Calculated properties

compound & space group & case & method & remark & result \\
\hline
Mn₆NiBi₂ & P6̄2m, no. 189 & - & HSE & doubtful & spin polarisation near the Fermi level 20.31 % \\
Fe2Si & P-62m & - & SCAN & - & reflectance at 589 nm 58.34 %; refractive index at 589 nm 3.053; extinction coefficient at 589 nm 3.590; refractive index at 193 nm 2.027; extinction coefficient at 193 nm 2.199 \\
Ti₆Cd₂P & P6̄2m, no. 189 & lattice parameters set to Ti₆Ga₂P values & rSCAN & - & density of states within about 0.2 eV of the Fermi level 1.361 states/eV per atom \\
TiNbBi & P4/nmm, no. 129 & - & HSE & - & theoretical band gap 0.00 eV \\